compound; system; functional; remark; result
bare RuAl(110); "surface Al atom (bonded to 6 Ru and 4 Al, and to Al of the adsorbate; 0.1 Å below the adsorbate-free surface's top heavy atom) beside intact adsorbed Al(NMe2)3, coverage 1.00 per nm²"; RPBE ΔSCF on r2SCAN+rVV10 geometries; its lab check passed, but had no case like this; core-level Al 2p3/2 binding-energy shift (relative to the substrate's own line) 0.17 eV
bare, unpassivated (0001) surface of the α polymorph of Al2O3; "surface Al atom (bonded to 3 O, and to N of the adsorbate; 0.5 Å above the adsorbate-free surface's top heavy atom) beside intact adsorbed SiH2(NHtBu)2, coverage 0.73 per nm²"; PBEsol ΔSCF on r2SCAN+rVV10 geometries; "its lab check passed, but had no case like this; partly dissociated, with a bond stretched by over 18%; a bond of the surface opens"; core-level Al 2p3/2 binding-energy shift (relative to the substrate's own line) -0.18 eV
bare NiAl(110); "surface Al atom (bonded to 6 Ni and 3 Al, and to O of the adsorbate; 0.2 Å above the adsorbate-free surface's top heavy atom) beside intact adsorbed N2O, coverage 1.08 per nm²"; PBEsol ΔSCF on r2SCAN+rVV10 geometries; "its lab check passed, but had no case like this; at best metastable, as a reacted form is lower"; core-level Al 2p3/2 binding-energy shift (relative to the substrate's own line) 0.23 eV
(0001)-oriented β-Si3N4 with surface concentrations of 6.0 × 10¹⁴ NH2/cm² and 6.0 × 10¹⁴ NH/cm²; "Al atom (in C4H10Al; bonded to 2 C, and to 3 N of the surface) of the adsorbed product of the step N-H* + AlEt3 → N-AlEt2* + C2H6, coverage 0.67 per nm²"; HSE06 ΔSCF on r2SCAN+rVV10 geometries; "not checked against measurements; the product may have lower forms"; core-level Al 2p3/2 binding-energy shift (relative to Al bonded to 3 C in gaseous AlEt3) -2.42 eV
AlN(0001), with NH2 on three in four of the top Al atoms and NH3 on the rest; "surface Al atom (bonded to 3 N, and to F of the adsorbate; 1.9 Å below the adsorbate-free surface's top heavy atom) beside reacted XeF2 (split into Xe (with no bond to the surface), F (with no bond to the surface) and F (on Al)), coverage 1.00 per nm²"; r2SCAN ΔSCF on r2SCAN+rVV10 geometries; "its lab check passed, but had no case like this; the slab has an unscreened polarization field; the slab's own field lowers the top's lines by roughly 0.55 eV against the substrate's; other products may be lower"; "core-level Al 2p3/2 binding-energy shift (relative to the substrate's own line) -0.07 eV; initial-state part of the Al 2p3/2 shift (relative to the substrate's own line) -0.36 eV"
(2×1)-reconstructed Si0.5Ge0.5(100) with each dimer atom capped by a single H; "Al atom (in C5H13AlO; bonded to O and 2 C, and to Ge of the surface) of reacted AlMe2(OiPr) (inserted into a surface Ge-Si bond), coverage 0.82 per nm²"; PBEsol ΔSCF on r2SCAN+rVV10 geometries; "not checked against measurements; one random arrangement of the alloy; other products may be lower"; core-level Al 2p3/2 binding-energy shift (relative to Al bonded to O and 2 C in gaseous AlMe2(OiPr)) -1.93 eV
amorphous InGaZnO4 with 6.9 OH per nm²; "Al atom (in C4H10Al; bonded to 2 C, and to 2 O of the surface) of reacted AlEt3 (split into C4H10Al (on O) and C2H5 (on Ga)), coverage 0.86 per nm²"; HSE06 ΔSCF on r2SCAN+rVV10 geometries; "not checked against measurements; one small patch, and a learned potential made the glass; the surface is metastable, as it has a lower form; other products may be lower"; core-level Al 2p3/2 binding-energy shift (relative to Al bonded to 3 C in gaseous AlEt3) -1.00 eV
amorphous SiO2 with 4.1 Si-CH3 groups/nm²; Al atom (bonded to 2 C and Cl, and to O of the surface) of intact adsorbed AlMe2Cl, coverage 0.69 per nm²; r2SCAN ΔSCF on r2SCAN+rVV10 geometries; "not checked against measurements; one small patch, and a learned potential made the glass"; "core-level Al 2p3/2 binding-energy shift (relative to Al bonded to 2 C and Cl in gaseous AlMe2Cl) -2.21 eV; initial-state part of the Al 2p3/2 shift (relative to Al bonded to 2 C and Cl in gaseous AlMe2Cl) -1.35 eV; final-state (screening) part of the Al 2p3/2 shift (relative to Al bonded to 2 C and Cl in gaseous AlMe2Cl) -0.86 eV"
bare Si(100) in the p(2×2) buckled-dimer reconstruction; Al atom (bonded to 2 C and Cl, and to Si of the surface) of intact adsorbed AlMe2Cl, coverage 0.85 per nm²; PBEsol ΔSCF on r2SCAN+rVV10 geometries; "not checked against measurements; partly dissociated, with a bond stretched by over 18%; at best metastable, as a reacted form is lower"; core-level Al 2p3/2 binding-energy shift (relative to Al bonded to 2 C and Cl in gaseous AlMe2Cl) -2.46 eV
CoSi2(111) (bare, Si-Co-Si termination); "Al atom (in C4H10AlO; bonded to O and C, and to Co of the surface) of reacted AlMe2(OiPr) (split into C4H10AlO (on Co and Si) and CH3 (on Si)), coverage 0.91 per nm²"; PBEsol ΔSCF on r2SCAN+rVV10 geometries; "not checked against measurements; other products may be lower"; core-level Al 2p3/2 binding-energy shift (relative to Al bonded to O and 2 C in gaseous AlMe2(OiPr), after adding the adsorbate-free surface's work function) -0.90 eV